DFT results

| Compound | Space group | System | Method | Remark | Theoretical band-gap energy [eV] |
|---|---|---|---|---|---|
| MgScS2 | R-3m | (11-20) surface, 10.8 Å film | HSEsol | - | 0.00 |
| CaRh2B2 | Fddd | (010) surface, 6.9 Å film | rMS-RPBEl | - | 0.00 |
| V3Se2 | I4/mmm, tetragonal | - | DFT-LDA | - | 0.00 |
| CuIrS2(100) slab | C2/m, monoclinic | d_slab = 17.5 Å | HSE | - | 1.50 |
| Sc6In2O(111) slab | Fm-3m, cubic | d_slab = 20.5 Å | HSE | - | 0.00 |
| ZrNb2C3(010) slab | Immm, orthorhombic | d_slab = 6.8 Å | HSE12s+SOC | - | 0.00 |
| SrBeSbH | P3m1, trigonal | - | r²SCAN | - | 1.74 |
| YScPd | P-62m, hexagonal | - | LDA (VWN) | - | 0.00 |
| ordered TaW0.5Mo0.5(110) slab | P4mm, tetragonal | d_slab = 6.8 Å | v2-sregTM | - | 0.00 |
| CaY2Se4(110) slab | Imma, orthorhombic | d_slab = 14.5 Å | HSEsol+SOC | - | 2.21 |
| Ta3W4Mo | P4/mmm | (110) surface, 6.8 Å film | HSE | - | 0.00 |
| Rb2SrZn2SeS3 | Cm | - | HSE | - | 3.19 |
| MgIn8(001) slab | I4/mmm, tetragonal | d_slab = 4.9 Å | r²SCAN | - | 0.00 |
| CaMg5Ga2 | C2/m, monoclinic | - | HSE | - | 0.00 |
| FeIrCo4 | Pmmm, orthorhombic | - | PBEsol+DMFT | not the ground state | 0.00 |
| PdTi2Ge2 | P4/mbm | (100) surface, 12.8 Å film | r²SCAN | - | 0.00 |
| BaH4O2Br2(001) slab | C2/c, monoclinic | d_slab = 3.8 Å | HSE12s | - | 5.43 |
| InGe6Te8 | R-3 | sheet, 2 layers | HSE12s | - | 0.00 |
| InAl3P2Sb2(11-20) slab | R3m, rhombohedral | d_slab = 6.3 Å | r²SCAN | - | 0.53 |
| Ti2CrRh | P4/mmm | (110) surface, 4.2 Å film | HSE | - | 0.00 |
| YSc3Pt4Ag4 | Cm, monoclinic | - | HSE12+SOC | - | 0.00 |
| Hf6CuAs2 | P-62m, hexagonal | - | r²SCAN | - | 0.00 |
| Ca9In4 | I4/m, tetragonal | - | HSE | - | 0.00 |
| Sr3CaAg8Al8 | I4mm | - | r²SCAN | - | 0.00 |
| Ta5Nb6Pd(001) slab | Immm, orthorhombic | d_slab = 6.9 Å | HSE | - | 0.00 |
| Ti3Ni | Cmcm | (001) surface, 6.1 Å film | HSE | - | 0.00 |
| Rb4OBr2 | I4/mmm | (100) surface, 13.5 Å film | r²SCAN | - | 0.89 |
| BaPdCl4 | Pbcn | - | r²SCAN+D3(BJ) | - | 1.51 |
| LiBaAlF6 | P312, trigonal | - | r²SCAN | - | 7.93 |
| USi2 | I41/amd | - | HSEsol | - | 0.00 |
| Rb3BAs2 | C2/c, monoclinic | - | HSE | - | 1.97 |
| La3Co2Ge4 | C2/m, monoclinic | - | HSE | - | 0.00 |